formula; symmetry; system; theory; remark; result
Ca2PtAu; Amm2, No. 38; -; r2SCAN+SOC; -; density of states N(E) averaged over approximately EF ± 0.4 eV 0.382 states/eV per atom
TiSbP3; Pm; -; DFT (PBEsol); -; "density of states N(E) averaged over approximately EF ± 0.4 eV 0.490 states/eV per atom; G_VRH 40.45 GPa; VRH-averaged elastic modulus E 106.2 GPa; highest Gamma-point phonon wavenumber of the calculated cell 363.9 cm-1; Voigt-Reuss-Hill Poisson ratio ν_VRH 0.312; isotropic aggregate VP 5.559 km s⁻¹"
Ni5Cu7; C2/m; Ag substituting for Ni (next to 10 Cu and 2 Ni), 1 in 15; DFT (PBEsol); -; density of states N(E) averaged over approximately EF ± 0.4 eV 1.080 states/eV per atom
CrIr3; P6_3/mmc, No. 194; neutral V_Cr center, supercell size: 24 atoms; r2SCAN+rVV10; -; "density of states N(E) averaged over approximately EF ± 0.4 eV 0.833 states/eV per atom; spin polarization P close to the Fermi level 23.35 %; maximum spin magnetic moment on a single atom 2.093 μB"
Hf2ZrCo4Si4; Immm; -; DFT (r2SCAN); -; density of states N(E) averaged over approximately EF ± 0.4 eV 0.620 states/eV per atom
BaIrO5; P-1, No. 2; Ni_Ir center, sublattice concentration 1/4; vdW-DF2; -; "density of states N(E) averaged over approximately EF ± 0.4 eV 0.502 states/eV per atom; spin polarization P close to the Fermi level -34.03 %; total spin moment ms of the cell 2.404 μB; maximum spin magnetic moment on a single atom 0.593 μB"
Y3AsS2; Immm, No. 71; neutral V_S center, supercell size: 30 atoms; DFT (PBEsol); -; density of states N(E) averaged over approximately EF ± 0.4 eV 0.377 states/eV per atom
Au5Ag5Sn2; C2/m; Cd substituting for Au (next to 7 Ag, 3 Au and 2 Sn), 1 in 15; r2SCAN+SOC; -; density of states N(E) averaged over approximately EF ± 0.4 eV 0.270 states/eV per atom
Be12Pd; I4/mmm; -; r2SCAN+SOC; -; density of states N(E) averaged over approximately EF ± 0.4 eV 0.151 states/eV per atom
pyrochlore Y2Ir2O7; -; In_Ir center, sublattice concentration 1/8; r2SCAN+SOC; -; density of states N(E) averaged over approximately EF ± 0.4 eV 0.376 states/eV per atom
ZrTi4NbN6; P2/m; neutral N vacancy (site 2 of 4), 24-atom cell; LAK; -; density of states N(E) averaged over approximately EF ± 0.4 eV 0.439 states/eV per atom
LuNi4Cd; F-43m, No. 216; -; r2SCAN+rVV10; -; density of states N(E) averaged over approximately EF ± 0.4 eV 0.771 states/eV per atom
PtPb2; I4/mcm, No. 140; As_Pb center, sublattice concentration 1/16; DFT (r2SCAN); -; density of states N(E) averaged over approximately EF ± 0.4 eV 0.468 states/eV per atom
SrPd4Ag; F-43m; Ca substituting for Sr, 1 in 4; DFT (PBEsol); -; density of states N(E) averaged over approximately EF ± 0.4 eV 0.597 states/eV per atom
ZrS; P4/nmm, No. 129; W_Zr center, sublattice concentration 1/16; GFN1-xTB (tight binding); -; density of states N(E) averaged over approximately EF ± 0.4 eV 2.032 states/eV per atom
Fe2P-type Pd2Ge; -; -; WC; -; density of states N(E) averaged over approximately EF ± 0.4 eV 0.245 states/eV per atom
NbRu2Pt; P4/mmm, No. 123; Ta_Nb center, sublattice concentration 1/8; WC; -; density of states N(E) averaged over approximately EF ± 0.4 eV 0.791 states/eV per atom
ZrFe3Ge2; P6_3/mmc, No. 194; neutral V_Fe center (14-fold site), supercell size: 36 atoms; DFT (r2SCAN); -; "density of states N(E) averaged over approximately EF ± 0.4 eV 0.638 states/eV per atom; spin polarization P close to the Fermi level -9.94 %; maximum spin magnetic moment on a single atom 2.859 μB"
ordered Hf1.5Ti2.5Ru; P1, No. 1; -; DFT (r2SCAN); -; "density of states N(E) averaged over approximately EF ± 0.4 eV 1.038 states/eV per atom; mixing energy relative to Ti4Ru and Hf4Ru in the I4/m structure 24.40 meV atom⁻¹"
NiCo2O4; Imma; Zn substituting for Co (6-fold site), 1 in 8; DFT (PBEsol); doubtful; "density of states N(E) averaged over approximately EF ± 0.4 eV 0.495 states/eV per atom; spin polarization P close to the Fermi level -60.16 %; total spin moment ms of the cell 9 μB; maximum spin magnetic moment on a single atom 2.323 μB"
Rh; Fm-3m; V substituting for Rh, 3.7% V; DFT (PBEsol); -; density of states N(E) averaged over approximately EF ± 0.4 eV 1.224 states/eV per atom
A15 Nb3Ir; -; Si_Ir center, dopant: Si, 12.5%; DFT (r2SCAN); -; density of states N(E) averaged over approximately EF ± 0.4 eV 0.679 states/eV per atom
V5S4; I4/m, No. 87; Br_S center, sublattice concentration 1/12; hybrid DFT (HSE06); -; density of states N(E) averaged over approximately EF ± 0.4 eV 0.431 states/eV per atom
V6IrGe; Pm-3, No. 200; neutral v_Ir center, supercell size: 32 atoms; rev-vdW-DF2; -; density of states N(E) averaged over approximately EF ± 0.4 eV 1.118 states/eV per atom
ZrAgIn2; P4/mmm, No. 123; -; MS-PBEl; -; density of states N(E) averaged over approximately EF ± 0.4 eV 0.381 states/eV per atom
HfSc8Ge3N3; Cm, No. 8; large pair separation; DFT (r2SCAN); -; density of states N(E) averaged over approximately EF ± 0.4 eV 0.586 states/eV per atom
Hf2CSb; R-3m, No. 166; Ge_Sb center, sublattice concentration 1/7; hybrid DFT (HSE06); -; density of states N(E) averaged over approximately EF ± 0.4 eV 0.417 states/eV per atom
AgAu3Sb; C2/c, No. 15; -; vdW-DF-cx; -; density of states N(E) averaged over approximately EF ± 0.4 eV 0.332 states/eV per atom
MgAu2Sn; P4/mmm, No. 123; -; hybrid DFT (HSE06); -; density of states N(E) averaged over approximately EF ± 0.4 eV 0.286 states/eV per atom
ZrTi3Mn2; P4/mmm; -; DFT (r2SCAN); -; density of states N(E) averaged over approximately EF ± 0.4 eV 1.067 states/eV per atom
NbSi; P2_13, No. 198; Ta_Nb center, sublattice concentration 1/16; DFT (PBEsol); -; density of states N(E) averaged over approximately EF ± 0.4 eV 0.501 states/eV per atom
Pt3Se4; R-3m; I substituting for Se (site 2 of 2), 1 in 16; vdW-DF3-opt1; -; density of states N(E) averaged over approximately EF ± 0.4 eV 0.339 states/eV per atom